Computed values

| compound | case | theory | remark | magnitude of the vacuum-level offset between its two sides [V] | thickness between the outermost atomic planes [Å] |
|---|---|---|---|---|---|
| SnS-type SnSiSSe monolayer with Si and S on top and Sn and Se on the bottom | lowest-energy 2×2 search result, polar form's cell, space group P1 | r2SCAN+rVV10 | not checked against measurements; only roughly relaxed, and may have returned to the polar or another known form | 1.01 | 3.43 |
| 2D SiGeSe2 (SnS prototype), top Si+Se, bottom Ge+Se | lowest-energy 2×2 search result, polar form's cell, space group P1 | r2SCAN+rVV10 | not checked against measurements; only roughly relaxed, and may have returned to the polar or another known form | 0.41 | 3.51 |